DFT results

Ba6MgAg5 (Cmmm) by r²SCAN → formation energy -0.18 eV/atom
C9H25NOPbSi2 (P-1) by r²SCAN+rVV10 → 45 component of the elastic stiffness tensor in Voigt notation -0.6 GPa, 46 component of the elastic stiffness tensor in Voigt notation 0.7 GPa, 56 component of the elastic stiffness tensor in Voigt notation -1.1 GPa
Cs2Mn3Te4 (Ibam) by r²SCAN+rVV10 → K_0 22 GPa
CsYbBr3 (Pm-3m) by r²SCAN+rVV10 → 5p-projected electron count per Cs site in the occupied bands 6.0, VBM-referenced center of mass of the occupied Cs 5p partial DOS -10.76 eV, 5d-projected electron count per Yb site in the occupied bands 1.1, VBM-referenced center of mass of the occupied Yb 5d partial DOS -5.65 eV, 4f-projected electron count per Yb site in the occupied bands 14, VBM-referenced center of mass of the occupied Yb 4f partial DOS -0.09 eV
Sc2MgPd9 (P4/mmm) by r²SCAN → Mg–Pd nearest-neighbor distance 2.79 angstrom, distance between nearest palladium atoms 2.79 angstrom, Sc–Pd nearest-neighbor distance 2.79 angstrom
L12 Ni3Ge (Pm-3m) by r²SCAN → mean atoms-in-molecules (AIM) basin volume for Ni 10.6 Å^3, mean atoms-in-molecules (AIM) basin volume for Ge 12.3 Å^3
Sc2NiSe (Cmcm) by r²SCAN → mean atoms-in-molecules (AIM) basin volume for Sc 11.6 Å^3, mean atoms-in-molecules (AIM) basin volume for Ni 22.6 Å^3, mean atoms-in-molecules (AIM) basin volume for Se 28.5 Å^3
Mg3Ga9Al2 (Immm) by r²SCAN → density of states at the Fermi energy 0.30 per eV per atom
alpha-bismuth iron oxide by r²SCAN → average spin moment per Fe atom including induced moments 4.7 Bohr magnetons
MgZrAs (P4/nmm) by r²SCAN → Zr–As nearest-neighbor distance 2.72 angstrom, distance between nearest magnesium atoms 2.75 angstrom
Sc6CSb2 (Fm-3m) by r²SCAN → plasma energy 2.40 eV, √⟨v_F²⟩ 3.11 ×10⁵ m/s, λ × ρ_0 28.5 ×10⁻¹⁶ Ω m², charge-current spin polarization P_j -73 %
Cs2TlIrBr6 (Fm-3m) by HSE06 → theoretical E_gap 2.74 eV
Ta3WMo4 (P4/mmm) by r²SCAN → imaginary part of the interband dielectric function at 3 eV 19, imaginary part of the interband dielectric function at 5 eV 18
Nb9Pt4Ge (I4/mcm) by r²SCAN → niobium 4d density of states at the Fermi energy per eV per niobium atom 0.94, platinum 5d density of states at the Fermi energy per eV per platinum atom 0.36, germanium 4s density of states at the Fermi energy per eV per germanium atom 0.016, germanium 4p density of states at the Fermi energy per eV per germanium atom 0.076
half-Heusler ThPtSn by r²SCAN → theoretical derivative of the smallest direct gap with respect to ln V -4.27 eV, B 117 GPa
CaAl4Se7 (Pmn21) by r²SCAN+rVV10 → conduction-band effective mass 0.49 m_0